Simulation summary

Q: What does HSE06 (relaxed in HSE06) give for substitutional N at the O site in low-density amorphous InGaZnO$_{4}$ (ρ = 4.75 g/cm³) (threefold O site in the pristine host, with Zn at 2.06 Å and In at 2.07 and 2.09 Å) (remark: a learned potential made the glass; not checked against measurements, and a related check on crystals missed; the RPA puts such levels lower in energy; one site in one model)?
A: The transition level below conduction band (+1/-1) is 0.89 eV.

Task: estimate the DFT-r2SCAN result for O-site N in amorphous In-Zn mixed oxide ([In]:[Zn] = 1:3) (on a fourfold-coordinated O site with Zn (1.97, 1.99, 2.06 Å) and In (2.22 Å) neighbors in the pristine host) (remark: a learned potential made the glass; not checked against measurements, and a related check on crystals missed; the RPA puts such levels lower in energy; one site in one model).
Answer: transition level below conduction band (+1/-1) 0.55 eV

Q: What does HSE06 (relaxed in HSE06) give for hydrogen interstitial (H_i) in a-In-Ga-Zn-O with In:Ga:Zn = 3:2:1 (structure 3, 174 atoms per cell) (remark: a learned potential made the glass; not checked against measurements; the RPA puts such levels lower in energy)?
A: The transition level below conduction band (+1/-1, between each charge's most stable site, counting only the hydride at -1) is -1.09 eV and the transition level below conduction band (+1/-1, between each charge's most stable site) is -0.84 eV.

Q: What does DFT-r2SCAN give for O-site N in amorphous In-Zn mixed oxide ([In]:[Zn] = 1:2) (in place of an O atom that was bonded to two Zn (2.02, 2.04 Å) and two In (2.09, 2.16 Å)) (remark: a learned potential made the glass; not checked against measurements, and a related check on crystals missed; the RPA puts such levels lower in energy; one site in one model; in a larger cell the conduction band may take its electrons)?
A: The transition level below conduction band (+1/-1) is 0.28 eV.

Task: estimate the DFT-r2SCAN result for F occupying the oxygen site in amorphous 5:1:6 In-Ga-Zn oxide (site: O, original bonds: O–Zn 1.90 Å, O–Zn 1.93 Å, O–In 2.09 Å) (remark: a learned potential made the glass; not checked against measurements; one site in one model; in a larger cell the conduction band may take its electrons; the ion has left its site, so it's more like an interstitial near a neutral vacancy; includes a lasting rearrangement of the glass).
Answer: transition level below conduction band (+1/-1) -1.15 eV

Q: What does HSE06 (relaxed in HSE06) give for interstitial O$_{2}$ in a-InGaZnO with In:Ga:Zn = 3:1:1 (site: beside a void, form at q = 0: triplet O$_{2}$, metal bonds: none on either O) (remark: a learned potential made the glass; not checked against measurements, and a related check on crystals missed; one site in one model)?
A: The transition level below conduction band (0/-2) is 0.02 eV, the transition level below conduction band (0/-1) is -0.14 eV and the transition level below conduction band (-1/-2) is 0.19 eV.

Q: What does DFT-HSE06 give for O-site Cl in amorphous In-Zn mixed oxide ([In]:[Zn] = 1:1) (threefold O site in the pristine host, with Zn at 1.95 Å and In at 2.05 and 2.11 Å) (remark: a learned potential made the glass; not checked against measurements; one site in one model; includes a lasting rearrangement of the glass)?
A: The transition level below conduction band (+1/-1) is -1.14 eV.

Q: What does HSE06 (relaxed in HSE06) give for interstitial H in amorphous In-Ga-Zn oxide (In:Ga:Zn = 4:1:1) (mean over samples) (remark: a learned potential made the glass; not checked against measurements; the RPA puts such levels lower in energy)?
A: The transition level below conduction band (+1/-1, between each charge's most stable site, counting only the hydride at -1) is -1.05 eV.